Simulation summary

A (100) film of FePt2Ni8 (about 12 Å thick (on the ordered crystal's own axes), with Pd for the outermost Pt) was studied in AM05, where its WF equals 4.29 eV.
Within r2SCAN meta-GGA, a Zn-for-Be substitution (11-fold site) in Be$_4$B (P4/nmm) (6.25% Zn) is found to have a lattice parameter along the a axis of 3.398 Å, a lattice constant c of 7.097 Å, an average distance from the dopant site to its 11 nearest neighbors of 2.274 Å and a volume change per atom of 4.364 %.
A (11$\bar{2}$0)-oriented surface of Mo$_3$Ti$_2$ (R$\bar{3}$m) (6.6 Å film) was studied in BEEF-vdW (remark: doubtful: it includes the strain energy of another functional's geometry), where its surface energy γ equals 2.49 J m-2.
Cu$_{12}$AlLi$_3$ (Im$\bar{3}$m) was studied in DFT (PBEsol), where its mean atomic volume equals 11.6 Å^3/atom.
Within DFT (PBEsol), a Bi-for-Te substitution in Ga$_2$SeTe$_2$ (Cm) (1 in 14) is found to have a ΔE$_{sub}$ of 1.16 eV.
Within PET-MAD-S 1.6 (machine-learned potential), a (100)-oriented surface of Nb$_2$Si (I4/mcm) (12.3 Å film) is found to have a surface energy γ of 3.23 J m-2.
Within r2SCAN+rVV10, a neutral P-site vacancy (site 1 of 4) in NbTa$_3$P$_4$ (Pmm2) (32-atom cell, from the pure elements) (remark: doubtful: it includes the strain energy of another functional's geometry) is found to have a ΔE$_f$ of 4.65 eV.
Within DFT (PBEsol), V substituting for Mn in MnB (I41/amd) (1 in 16) is found to have a ΔE$_{sub}$ of -0.54 eV.